crystal  space group  functional  result
tetragonal MgNi3Zn2 intermetallic  P4/mmm  r2SCAN  plasma frequency 5.78 eV; Fermi velocity v_F (rms) 7.52 ×10⁵ m/s; ρ·λ 11.6 ×10⁻¹⁶ Ω m²; minimum plasma frequency 5.39 eV; maximum Drude plasma frequency 6.48 eV; figure of merit ρλ along the optimal transport axis 9.27 ×10⁻¹⁶ Ω m²
monoclinic La2Ni2Ge2C  C2/m  r2SCAN  electric field gradient (EFG) V_zz at carbon nuclei -1.88 ×10²¹ V/m²; electric field gradient asymmetry η at the carbon nucleus 0.34